First-principles data

QSGW gives H1 La1 S1 (P-6m2) a calculated bandgap energy of 3.38 eV.
revPBE0 gives Ba2 Br1 Ga1 O3 (P4/nmm) a calculated bandgap energy of 4.10 eV.
rev-vdW-DF2 predicts that B2 N1 P1 (Cmm2) (Pmm2 configuration, 67% heteroatomic pairs) has a calculated bandgap energy of 0.62 eV.
r²SCAN gives Cd7 Se3 Te4 (R3m) (fixed Cd7S3Te4 cell) a calculated bandgap energy of 0.65 eV.